Calculated properties

crystal, case, functional, remark, result
"scission of the silicon–oxygen bond of Si(OH)3-OC(O)CH3, a cluster model of deposited SiO2, by HF in water", "3 additional explicit water molecules, 1 M etchant, associative mechanism", r2SCAN-D4/SMD//B3LYP-D4, "this method missed its lab check; in ωB97M-V/SMD it lies below a neighboring minimum, so is no barrier from that side", "G_rel of the 3rd TS (Si–O bond scission with H transfer, T = 25 °C, zero at isolated reactants) -3.9 kJ/mol"
aqueous-phase In–O bond scission via O-attack of NH2OH on the In2O3 model cluster In(OH)2(H2O)-OIn(OH)2(H2O), "3 added explicit waters, c(etchant) = 1 mol/L, via initial addition of the new group to the metal", ωB97M-V/SMD//B3LYP-D4, "this method missed its lab check; in ωB97M-V/SMD it lies below a neighboring minimum, so is no barrier from that side; includes the metal's uptake of water; the metal may hold too few waters; forms with a further bridge, which can be much lower, were left out", Gibbs free energy change from the isolated reactants to transition state 3 (indium–oxygen bond scission) at 25 °C -27.4 kJ/mol
the aqueous cleavage of the Ta-O bond of TaO(OH)2-OTaO(OH)2 (a cluster model of Ta2O5) by HF2⁻, "no further explicit waters, etchant at 1 mol/L, a path on which the metal first binds the new group", LC-ωPBE-D3(BJ)/SMD//B3LYP-D4, "this method missed its lab check; no saddle was found, so a constrained structure stands in for it; includes the metal's uptake of water; the metal may hold too few waters; with so few waters the separated reactants lie too high, so the etchant seems too reactive; forms with a further bridge, which can be much lower, were left out", Gibbs free energy change from the isolated reactants to transition state 3 (tantalum–oxygen bond scission) at 25 °C -57.7 kJ/mol
Ti–O scission reaction between H3PO4 and a water-solvated titanium silicate cluster (Ti(OSiH3)2(OH)-OSiH3), "3 added explicit waters, c(etchant) = 1 mol/L, via initial addition of the new group to the metal", ωB97M-V/SMD//B3LYP-D4, "this method missed its lab check; no saddle was found, so a constrained structure stands in for it; includes the metal's uptake of water; the metal may hold too few waters; forms with a further bridge, which can be much lower, were left out", Gibbs free energy change from the isolated reactants to transition state 3 (titanium–oxygen bond scission) at 25 °C 24.5 kJ/mol
"Zn(OH)(H2O)2-OGa(OH)2(H2O) + HF2⁻ reaction in water (Zn-O cleavage, cluster model of In, Ga, Zn or Sn oxide, e.g. IGZO, ITO)", "3 added explicit waters, c(etchant) = 1 mol/L, via initial addition of the new group to the metal", ωB97M-V/SMD//B3LYP-D4, "this method missed its lab check; in ωB97M-V/SMD it lies below a neighboring minimum, so is no barrier from that side; includes the metal's uptake of water; the metal may hold too few waters; forms with a further bridge, which can be much lower, were left out", Gibbs free energy change from the isolated reactants to transition state 3 (zinc–oxygen bond scission) at 25 °C -14.0 kJ/mol
aqueous Si-N bond cleavage of Si(NH2)2-NH in the Si(NH2)2NH(SiH2NH)3 ring (silicon nitride cluster model) by water, "associative route in pure H₂O, 3 explicit waters in addition to the reactants", ωB97M-V/SMD//B3LYP-D4, "this method missed its lab check; in ωB97M-V/SMD it lies below a neighboring minimum, so is no barrier from that side", "ΔG(TS3, H transfer) vs. separated reactants at 25 °C 40.6 kJ/mol"
the aqueous cleavage of the Si-C bond of Si(OH)3-CH2SiH3 (a cluster model of SiC or SiCO) by HF, "6 further explicit waters, etchant at 1 mol/L, dissociative path", r2SCAN-D4/SMD//B3LYP-D4, "this method missed its lab check; no saddle was found, so a constrained structure stands in for it", Gibbs energy ΔG at 25 °C of the third TS referenced to the separated reactants (Si–F bond formation accompanied by 2 hydrogen transfers) 132.6 kJ/mol
aqueous cleavage of the Si-Si bond of Si(OSiH3)2(SiH3)-SiH3 (a cluster model of silicon under its native oxide) by F⁻, "3 additional explicit water molecules, 1 M etchant, associative mechanism", LC-ωPBE-D3(BJ)/SMD//B3LYP-D4, this method missed its lab check, "Gibbs energy of the third activated complex (Si-O bond forming) minus the summed Gibbs energies of the individual reactants at 25 °C 83.3 kJ/mol; free energy of the third intermediate, with the bond cleaved and a new group attached to the centre, with respect to the isolated reactants at 25 °C 79.0 kJ/mol"
the aqueous cleavage of the Si-O bond of SiF3-OSiH3 (a cluster model of SiO2) by HF, "1 further explicit water, etchant at 1 mol/L, associative path", LC-ωPBE-D3(BJ)/SMD//B3LYP-D4, "this method missed its lab check; no saddle was found, so a constrained structure stands in for it", Gibbs free energy change from the isolated reactants to transition state 3 (silicon–oxygen bond scission) at 25 °C 42.2 kJ/mol
hydrolysis of the Si–O bond in the SiO2 cluster model Si(OSiH3)(OH)2-OSiH3 by H2O in aqueous solution, "associative route in pure H₂O, 4 explicit waters in addition to the reactants", PBE0-D3(BJ)/SMD//B3LYP-D4, "this method missed its lab check; in ωB97M-V/SMD it lies below a neighboring minimum, so is no barrier from that side", "ΔG(TS3, H transfer) vs. separated reactants at 25 °C 72.9 kJ/mol"
wet-etch step cleaving the Si-H bond of SiH(CH3)2-H (cluster model of H-rich SiC or SiCO) with OH⁻ in water, "3 additional explicit water molecules, 1 M etchant, associative mechanism", PBE0-D3(BJ)/SMD//B3LYP-D4, "this method missed its lab check; in ωB97M-V/SMD it lies below a neighboring minimum, so is no barrier from that side", "ΔG(TS3, H transfer) vs. separated reactants at 25 °C 34.1 kJ/mol"
Nb-O bond breaking by HF2⁻(aq) in Nb2O5 modeled as a NbO(OH)2-ONbO(OH)2 cluster, "3 added explicit waters, c(etchant) = 1 mol/L, via initial addition of the new group to the metal", ωB97M-V/C-PCM//B3LYP-D4, "this method missed its lab check; no saddle was found, so a constrained structure stands in for it; includes the metal's uptake of water; the metal may hold too few waters; forms with a further bridge, which can be much lower, were left out", Gibbs free energy change from the isolated reactants to transition state 3 (niobium–oxygen bond scission) at 25 °C -85.1 kJ/mol
"H2PO4⁻ etching step on Si(OH)2-O in the Si(OH)2O(SiH2O)3 ring model of SiO2, cleaving its Si-O bond in water", "3 additional explicit water molecules, 1 M etchant, associative mechanism", ωB97M-V/C-PCM//B3LYP-D4, "this method missed its lab check; in ωB97M-V/SMD it lies below a neighboring minimum, so is no barrier from that side", Gibbs free energy change from the isolated reactants to transition state 3 (silicon–oxygen bond scission) at 25 °C 61.9 kJ/mol
Hf-O cleavage by aqueous HO2⁻ (O-O bond preserved) in a Hf(OH)3-OHf(OH)3 cluster representing HfO2, "3 added explicit waters, c(etchant) = 1 mol/L, via initial addition of the new group to the metal", ωB97M-V/SMD//B3LYP-D4, "this method missed its lab check; in ωB97M-V/SMD it lies below a neighboring minimum, so is no barrier from that side; includes the metal's uptake of water; the metal may hold too few waters; forms with a further bridge, which can be much lower, were left out", "ΔG(TS3, H transfer) vs. separated reactants at 25 °C -157.9 kJ/mol"
the aqueous cleavage of the Ga-P bond of Ga(OH)2(H2O)-PH2 (a cluster model of GaP) by H3PO4, "1 further explicit water, etchant at 1 mol/L, a path on which the metal first binds the new group", r2SCAN-D4/SMD//B3LYP-D4, "this method missed its lab check; in ωB97M-V/SMD it lies below a neighboring minimum, so is no barrier from that side; includes the metal's uptake of water; the metal may hold too few waters", Gibbs free energy change from the isolated reactants to transition state 3 (gallium–phosphorus bond scission) at 25 °C -35.0 kJ/mol
the aqueous cleavage of the Si-Si bond of Si(OH)3-SiH2PH2 (a cluster model of phosphorus-doped silicon) by HF2⁻, "3 further explicit waters, etchant at 1 mol/L, associative path", r2SCAN-D4/SMD//B3LYP-D4, "this method missed its lab check; in ωB97M-V/SMD it lies below a neighboring minimum, so is no barrier from that side", "ΔG(TS3, H transfer) vs. separated reactants at 25 °C 13.0 kJ/mol"
Ge-Ge bond scission of the Ge model cluster Ge(OH)3-GeH3 by H3O⁺-mediated acid hydrolysis in water, "3 additional explicit water molecules, 1 M etchant, associative mechanism", LC-ωPBE-D3(BJ)/SMD//B3LYP-D4, "this method missed its lab check; in ωB97M-V/SMD it lies below a neighboring minimum, so is no barrier from that side; probably too high, as the hydronium must stay beside the bond", Gibbs free energy of TS3 (2 H transfers) relative to the separated reactants at 25 °C 197.5 kJ/mol
the aqueous cleavage of the Ga-As bond of Ga(OH)2(H2O)-AsH2 (a cluster model of GaAs) by HF, "6 further explicit waters, etchant at 1 mol/L, a path on which the metal first binds the new group", ωB97M-V/SMD//B3LYP-D4, "this method missed its lab check; in ωB97M-V/SMD it lies below a neighboring minimum, so is no barrier from that side; includes the metal's uptake of water; the metal may hold too few waters", Gibbs free energy change from the isolated reactants to transition state 3 (gallium–arsenic bond scission) at 25 °C -4.6 kJ/mol
the aqueous oxidation of the Si-Si bond of SiF3-SiH3 (a cluster model of silicon) by HO2⁻, "3 further explicit waters, etchant at 1 mol/L, multistep oxidation", LC-ωPBE-D3(BJ)/SMD//B3LYP-D4, "this method missed its lab check; in ωB97M-V/SMD it lies below a neighboring minimum, so is no barrier from that side", Gibbs free energy change from the isolated reactants to transition state 3 (silicon–oxygen bond scission) at 25 °C -28.7 kJ/mol
hydrolysis of the Si–N bond in the SiCN cluster model SiF3-N(CH3)SiH3 by H2O in aqueous solution, "associative route in pure H₂O, 3 explicit waters in addition to the reactants", r2SCAN-D4/SMD//B3LYP-D4, "this method missed its lab check; no saddle was found, so a constrained structure stands in for it", Gibbs free energy change from the isolated reactants to transition state 3 (silicon–nitrogen bond scission) at 25 °C -21.1 kJ/mol
"solution-phase oxidation by HO2⁻ of the Ge–Si linkage in GeH2F–SiH3 (a cluster mimicking SiGe, with water as solvent)", "3 additional explicit water molecules, 1 M etchant, stepwise oxidation", DLPNO-CCSD(T)/CBS//B3LYP-D4 plus ωB97M-V/SMD solvation, "this method missed its lab check; no saddle was found, so a constrained structure stands in for it", Gibbs free energy change from the isolated reactants to transition state 3 (germanium–silicon bond scission) at 25 °C -2.7 kJ/mol
HF attack on the germanium model cluster Ge(GeH3)(OH)2-GeH3 with Ge–Ge bond rupture in aqueous solution, "6 additional explicit water molecules, 1 M etchant, associative mechanism", ωB97M-V/SMD//B3LYP-D4, "this method missed its lab check; in ωB97M-V/SMD it lies below a neighboring minimum, so is no barrier from that side", "ΔG(TS3, H transfer) vs. separated reactants at 25 °C 113.9 kJ/mol"
Si–N bond cleavage in Si(NHSiH3)2(NH2)-NHSiH3 (a silicon nitride cluster model) by OH⁻ with N(CH3)4⁺ in aqueous solution, "3 additional explicit water molecules, 1 M preassociated etchant, associative pathway", r2SCAN-D4/SMD//B3LYP-D4, "this method missed its lab check; in ωB97M-V/SMD it lies below a neighboring minimum, so is no barrier from that side", Gibbs free energy change from the isolated reactants to transition state 3 (silicon–nitrogen bond scission) at 25 °C 38.7 kJ/mol
reaction of Si(OH)3-OH with H3PO4 in water that breaks the Si-O bond, "4 additional explicit water molecules, 1 M etchant, associative mechanism", ωB97M-V/SMD//B3LYP-D4, this method missed its lab check, Gibbs free energy change from the isolated reactants to transition state 3 (silicon–oxygen bond scission) at 25 °C 46.4 kJ/mol; ΔG(separated reactants → product complex) at 25 °C 13.4 kJ/mol